{"compound": "huntite (CaMg3C4O12)", "method": "RS-DDH", "theoretical largest eigenvalue gap in the neighborhood of the Fermi level [eV]": 9.077, "theoretical E_LUMO − E_HOMO [eV]": 9.077}
{"compound": "Y7CoI12", "space_group": "R-3, No. 148", "system": "V_Y[0] center (6-fold site), 40-atom cell", "method": "GGA-PBEsol", "theoretical E_LUMO − E_HOMO [eV]": 0.000}
{"compound": "ThZrTiO6", "space_group": "Cm, No. 8", "method": "r²SCAN+D3(BJ)-ATM", "remark": "doubtful: it includes the strain energy of another functional's geometry", "ThTi2O6–ThZr2O6 mixing energy (C2/m endmembers as reference) [meV/atom]": 13.20}
{"compound": "Na2Cu3Ge4O12", "space_group": "P-1, No. 2", "system": "Si_Ge center (5-fold site), 1 in 8", "method": "r²SCAN", "remark": "not the ground state; doubtful: the cells may differ in a second way, such as a distortion that only some of them made, so their differences needn't come from the stated change", "cell parameter a [angstrom]": 5.458, "b [angstrom]": 6.239, "unit-cell parameter c [angstrom]": 7.665, "avg. dopant–NN distance (5 neighbors) [angstrom]": 1.920, "relative variation of the volume per atom [%]": -1.208}
{"compound": "NbSiSe", "space_group": "P4/nmm, No. 129", "system": "V_Se[0] center, 48-atom cell", "method": "HSE06+D3(BJ)", "near-Fermi-level density of states (DOS, window half-width ≈ 0.4 eV) [states/eV per atom]": 0.335}
{"compound": "HgZn2Te3", "space_group": "P3m1, No. 156", "system": "(11-20) surface plane, 4.4 Å film", "method": "LDA", "VBM depth below vacuum [eV]": 5.56}
{"compound": "CuI", "space_group": "P-3m1, No. 164", "experiment": "CuI (F-43m): electron mass 0.33 m_e (from emission band temperature shift, exciton-electron collision emission)", "method": "LDA", "electron band mass [mₑ]": 0.20}
{"compound": "PdRh4Pt3Ag4", "space_group": "Cm, No. 8", "method": "r²SCAN", "near-Fermi-level density of states (DOS, window half-width ≈ 0.4 eV) [states/eV per atom]": 1.196, "RhPtAg–PdRhAg mixing energy (P2/m endmembers as reference) [meV/atom]": -3.439}
{"compound": "HfPdAu2", "space_group": "Pmmn, No. 59", "system": "(001) surface plane, 10.0 Å film", "method": "HSE", "remark": "doubtful: it includes the strain energy of another functional's geometry", "surface energy σ [J/m^2]": 1.42}
{"compound": "Ru2AgCu3", "space_group": "Amm2, No. 38", "system": "(010) surface plane, 6.3 Å film", "method": "HISS", "remark": "doubtful: it includes the strain energy of another functional's geometry", "surface energy σ [J/m^2]": 1.46}
{"compound": "Rb2CoNi2S4", "space_group": "Fmmm", "system": "neutral Ni-on-Co antisite, 36-atom cell", "method": "GGA-PBEsol", "near-Fermi-level density of states (DOS, window half-width ≈ 0.4 eV) [states/eV per atom]": 0.298, "spin polarisation of the electronic states near the Fermi level [%]": -55.07, "total magnetization of the cell [μB]": 3, "largest local spin magnetic moment μ_spin [μB]": 0.868}
{"compound": "AuO", "space_group": "I4_1/a, No. 88", "system": "(110) surface plane, 7.2 Å film", "method": "HSE", "E_vac − E_CBM [eV]": 6.12}
{"compound": "La3PdSn3Ge2", "space_group": "P-62m", "system": "(10-10) surface, 6.6 Å film", "method": "PET-MAD-S 1.6 (machine-learned potential)", "surface energy σ [J/m^2]": 0.75}
{"compound": "TiNbCo4Al2", "space_group": "P-4m2, No. 115", "system": "Al_Ti[0] center, 32-atom cell, from the pure elements", "method": "HSE", "remark": "doubtful: it includes the strain energy of another functional's geometry", "E_form [eV]": -0.34}
{"compound": "Sn2PtS6", "space_group": "C2/m", "method": "MACE-MPA-0+D3(BJ) (machine-learned potential)", "incompressibility [GPa]": 49}
{"compound": "MgLaZnIn2", "space_group": "I-4m2, No. 119", "system": "V_In[0] center, 25-atom cell", "method": "GGA-PBEsol", "near-Fermi-level density of states (DOS, window half-width ≈ 0.4 eV) [states/eV per atom]": 0.498}